DFT results

Ba3Si2N2 (P21/m) by r2SCAN+rVV10 → unscreened intraband plasma energy 1.91 eV, lowest bare plasma energy over all polarisations 0.40 eV, energy of the lowest plasmon mode 1.04 eV, photon-energy span of the clear window above the plasmon 0.00 eV, solar absorptance at zero transmittance 70 %, visible light transmittance of a 10 nm film 52 %
ErRh2Ge2 (I4/mmm) by r²SCAN → unscreened intraband plasma energy 4.19 eV, lowest bare plasma energy over all polarisations 3.51 eV, energy of the lowest plasmon mode 15.43 eV, −ε1/ε2 at 633 nm 0.04, solar absorptance at zero transmittance 44 %, visible light transmittance of a 10 nm film 30 %
BaCu (Pnma) by r²SCAN → unscreened intraband plasma energy 2.44 eV, lowest bare plasma energy over all polarisations 2.15 eV, energy of the lowest plasmon mode 6.75 eV, −ε1/ε2 at 633 nm 0.55, solar absorptance at zero transmittance 43 %, visible light transmittance of a 10 nm film 46 %
Nb6Mo5Al (Immm) by r²SCAN → unscreened intraband plasma energy 4.56 eV, lowest bare plasma energy over all polarisations 4.24 eV, energy of the lowest plasmon mode 15.27 eV, −ε1/ε2 at 633 nm 0.14, solar absorptance at zero transmittance 35 %, visible light transmittance of a 10 nm film 15 %
Y3PtGa5 (P-62m) by r²SCAN → unscreened intraband plasma energy 2.59 eV, lowest bare plasma energy over all polarisations 2.36 eV, energy of the lowest plasmon mode 14.32 eV, solar absorptance at zero transmittance 47 %, visible light transmittance of a 10 nm film 16 %, width of the hyperbolic frequency range 0.00 eV
CaAuIn3 (P21/m) by r²SCAN → unscreened intraband plasma energy 4.45 eV, lowest bare plasma energy over all polarisations 3.79 eV, energy of the lowest plasmon mode 10.92 eV, −ε1/ε2 at 633 nm 0.41, solar absorptance at zero transmittance 33 %, visible light transmittance of a 10 nm film 18 %
MgPd5In2 (I4/mmm) by r²SCAN → unscreened intraband plasma energy 6.12 eV, lowest bare plasma energy over all polarisations 5.05 eV, −ε1/ε2 at 633 nm 0.73, solar absorptance at zero transmittance 32 %, visible light transmittance of a 10 nm film 37 %, width of the hyperbolic frequency range 0.00 eV
Zr5Sn3Si (P63/mcm) by r²SCAN → unscreened intraband plasma energy 2.83 eV, lowest bare plasma energy over all polarisations 2.17 eV, energy of the lowest plasmon mode 17.00 eV, solar absorptance at zero transmittance 48 %, visible light transmittance of a 10 nm film 24 %, width of the hyperbolic frequency range 0.00 eV
YZn12 (I4/mmm) by r²SCAN → unscreened intraband plasma energy 5.91 eV, lowest bare plasma energy over all polarisations 5.12 eV, energy of the lowest plasmon mode 12.29 eV, solar absorptance at zero transmittance 32 %, visible light transmittance of a 10 nm film 10 %, width of the hyperbolic frequency range 0.00 eV
Ti2Ni2Al (P42/mnm) by r²SCAN → unscreened intraband plasma energy 3.13 eV, lowest bare plasma energy over all polarisations 2.23 eV, energy of the lowest plasmon mode 15.70 eV, −ε1/ε2 at 633 nm 0.14, solar absorptance at zero transmittance 39 %, visible light transmittance of a 10 nm film 18 %
BaAu10Al2 (Fmmm) by r²SCAN → unscreened intraband plasma energy 4.27 eV, lowest bare plasma energy over all polarisations 3.89 eV, −ε1/ε2 at 633 nm 0.67, solar absorptance at zero transmittance 30 %, visible light transmittance of a 10 nm film 24 %, width of the hyperbolic frequency range 0.00 eV
full-Heusler Co2MnSb by r²SCAN → unscreened intraband plasma energy 5.23 eV, energy of the lowest plasmon mode 1.26 eV, photon-energy span of the clear window above the plasmon 0.12 eV, solar absorptance at zero transmittance 50 %, visible light transmittance of a 10 nm film 22 %, absorptive part ε2 of the interband dielectric function averaged from 800 to 2500 nm 1.7
Sr2Pd4Zn5 (Fmmm) by r²SCAN → unscreened intraband plasma energy 3.86 eV, lowest bare plasma energy over all polarisations 2.74 eV, energy of the lowest plasmon mode 7.00 eV, −ε1/ε2 at 633 nm 0.92, solar absorptance at zero transmittance 35 %, visible light transmittance of a 10 nm film 40 %
Ta8Tc (I4/mmm) by r²SCAN → unscreened intraband plasma energy 6.16 eV, lowest bare plasma energy over all polarisations 5.30 eV, energy of the lowest plasmon mode 22.18 eV, solar absorptance at zero transmittance 36 %, visible light transmittance of a 10 nm film 25 %, width of the hyperbolic frequency range 0.00 eV
ZnGa8 (I4/mmm) by r²SCAN → unscreened intraband plasma energy 11.69 eV, lowest bare plasma energy over all polarisations 10.78 eV, energy of the lowest plasmon mode 13.56 eV, −ε1/ε2 at 633 nm 3.0, solar absorptance at zero transmittance 7 %, visible light transmittance of a 10 nm film 11 %
Y2Pd3AuGa4 (P-4m2) by r²SCAN → unscreened intraband plasma energy 5.23 eV, lowest bare plasma energy over all polarisations 4.03 eV, energy of the lowest plasmon mode 13.20 eV, −ε1/ε2 at 633 nm 1.0, solar absorptance at zero transmittance 32 %, visible light transmittance of a 10 nm film 41 %
Sc4ZnGaAl2 (R-3m) by r²SCAN → unscreened intraband plasma energy 3.52 eV, lowest bare plasma energy over all polarisations 3.36 eV, energy of the lowest plasmon mode 14.16 eV, −ε1/ε2 at 633 nm 0.03, solar absorptance at zero transmittance 45 %, visible light transmittance of a 10 nm film 19 %
AgCuSe2 (C2/m) by r²SCAN → unscreened intraband plasma energy 2.85 eV, lowest bare plasma energy over all polarisations 1.48 eV, energy of the lowest plasmon mode 3.21 eV, interband transition threshold 0.62 eV, photon-energy span of the clear window above the plasmon 0.00 eV, −ε1/ε2 at 633 nm 0.48
Hf2TiIr3 (Immm) by r²SCAN → unscreened intraband plasma energy 3.78 eV, lowest bare plasma energy over all polarisations 2.58 eV, energy of the lowest plasmon mode 15.57 eV, solar absorptance at zero transmittance 46 %, visible light transmittance of a 10 nm film 20 %, width of the hyperbolic frequency range 0.00 eV
La2RhGe3 (Pmm2) by r²SCAN → unscreened intraband plasma energy 2.59 eV, lowest bare plasma energy over all polarisations 1.94 eV, energy of the lowest plasmon mode 13.75 eV, solar absorptance at zero transmittance 47 %, visible light transmittance of a 10 nm film 24 %, width of the hyperbolic frequency range 0.00 eV
NbPt5Al4 (Pmmm) by r²SCAN → unscreened intraband plasma energy 6.04 eV, lowest bare plasma energy over all polarisations 5.12 eV, energy of the lowest plasmon mode 20.47 eV, −ε1/ε2 at 633 nm 0.76, solar absorptance at zero transmittance 35 %, visible light transmittance of a 10 nm film 35 %
Ti2Ir (Cmcm) by r²SCAN → unscreened intraband plasma energy 3.51 eV, lowest bare plasma energy over all polarisations 2.59 eV, energy of the lowest plasmon mode 13.85 eV, solar absorptance at zero transmittance 41 %, visible light transmittance of a 10 nm film 17 %, width of the hyperbolic frequency range 0.00 eV
YCo3Al2 (P6/mmm) by r²SCAN → unscreened intraband plasma energy 3.18 eV, lowest bare plasma energy over all polarisations 2.05 eV, energy of the lowest plasmon mode 16.65 eV, −ε1/ε2 at 633 nm 0.19, solar absorptance at zero transmittance 40 %, visible light transmittance of a 10 nm film 29 %
HfIr2Si2 (P4/nmm) by r²SCAN → unscreened intraband plasma energy 4.00 eV, lowest bare plasma energy over all polarisations 3.26 eV, energy of the lowest plasmon mode 22.34 eV, solar absorptance at zero transmittance 48 %, visible light transmittance of a 10 nm film 29 %, width of the hyperbolic frequency range 0.00 eV
Mg2TiRh4Ga (P4/mmm) by r²SCAN → unscreened intraband plasma energy 4.11 eV, lowest bare plasma energy over all polarisations 3.95 eV, energy of the lowest plasmon mode 16.85 eV, solar absorptance at zero transmittance 45 %, visible light transmittance of a 10 nm film 22 %, width of the hyperbolic frequency range 0.00 eV
La2TiRh4As3 (P-4m2) by r²SCAN → unscreened intraband plasma energy 1.93 eV, lowest bare plasma energy over all polarisations 1.84 eV, energy of the lowest plasmon mode 15.05 eV, solar absorptance at zero transmittance 52 %, visible light transmittance of a 10 nm film 26 %, width of the hyperbolic frequency range 0.00 eV
CaZn6Ge2 (P4/mmm) by r²SCAN → unscreened intraband plasma energy 6.16 eV, lowest bare plasma energy over all polarisations 5.91 eV, energy of the lowest plasmon mode 13.32 eV, −ε1/ε2 at 633 nm 0.20, solar absorptance at zero transmittance 35 %, visible light transmittance of a 10 nm film 17 %
Er3Ni6Ga2 (Im-3m) by r²SCAN → unscreened intraband plasma energy 2.26 eV, energy of the lowest plasmon mode 14.72 eV, −ε1/ε2 at 633 nm 0.52, solar absorptance at zero transmittance 38 %, visible light transmittance of a 10 nm film 21 %, absorptive part ε2 of the interband dielectric function averaged from 800 to 2500 nm 47
Ca4Pd2Au5 (P2/m) by r²SCAN → unscreened intraband plasma energy 4.77 eV, lowest bare plasma energy over all polarisations 4.24 eV, energy of the lowest plasmon mode 10.00 eV, −ε1/ε2 at 633 nm 0.39, solar absorptance at zero transmittance 41 %, visible light transmittance of a 10 nm film 39 %
TiVGaC (P-6m2) by r²SCAN → unscreened intraband plasma energy 2.95 eV, lowest bare plasma energy over all polarisations 2.23 eV, energy of the lowest plasmon mode 17.43 eV, solar absorptance at zero transmittance 47 %, visible light transmittance of a 10 nm film 23 %, width of the hyperbolic frequency range 0.00 eV
Zr5Rh3 (P63/mcm) by r²SCAN → unscreened intraband plasma energy 2.84 eV, lowest bare plasma energy over all polarisations 2.17 eV, energy of the lowest plasmon mode 11.93 eV, −ε1/ε2 at 633 nm 0.16, solar absorptance at zero transmittance 39 %, visible light transmittance of a 10 nm film 21 %
La2IrGa2 (C2/m) by r²SCAN → unscreened intraband plasma energy 2.97 eV, lowest bare plasma energy over all polarisations 2.67 eV, energy of the lowest plasmon mode 13.04 eV, solar absorptance at zero transmittance 43 %, visible light transmittance of a 10 nm film 25 %, width of the hyperbolic frequency range 0.00 eV